DFT results

We ran DFT (PBEsol) on Zr2Ti2CoPt (C2/m) (-1% biaxial strain in the (100) plane) and found that its longest Co bond length in the first coordination shell is 2.610 Å and its relative change in the (100) interplanar spacing is 1.056 %.
We ran PBE+D3(BJ) on WMo3S6Se2 (Cm) (at 3 GPa) and found that its mean atomic volume is 17.1 Å3/atom.
We ran vdW-DF-cx on Sr2RhO4 (distrontium rhodate) (I4/mmm, No. 139) and found that its net spin moment is 0.07 μB per atom.
We ran DFT (PBEsol) on MoSn2 (P6222) and found that its E_form is 0.10 eV atom⁻¹.
When ordered AlTe0.25Se0.5S0.25 (P3m1, No. 156) is calculated with PBE+D3, the hole conductivity effective mass (directional harmonic mean) is 0.313 m_0.
We ran DFT (PBEsol) on CrMnB8 (C2/m, No. 12) (+1.5% biaxial strain in the (001) plane) and found that its net spin moment is 0.05 μB per atom.
We ran r2SCAN+rVV10 on MoReS2Se2 (P-6m2, No. 187) (+0.5% biaxial strain in the (0001) plane) and found that its DOS within ~0.2 eV of E_F is 0.502 states/eV per atom.
We ran hybrid DFT (HSE06) on InGa2As3 (P3m1) and found that its theoretical band gap is 0.70 eV.
When ordered Zn0.25Cd0.75S (Pm, No. 6) (P1 order with 42% unlike pairs) is calculated with MACE-MPA-0 (machine-learned potential), the mean atomic volume is 24.6 Å3/atom.
When LaSc (P4/mmm) is calculated with DFT (LDA), the mean atomic volume is 27.3 Å3/atom.
We ran DFT (PBEsol) on Sr2CrPbO6 (Fm-3m, No. 225) and found that its mean atomic volume is 12.9 Å3/atom.
When BaSrRu2O6 (Amm2) (+2.4% uniaxial strain along [100], other dimensions held) is calculated with SevenNet-l3i5 (machine-learned potential), the strain energy is 4.527 meV/atom and the longitudinal stress in uniaxial tension (+) or compression (−) is 4.557 GPa.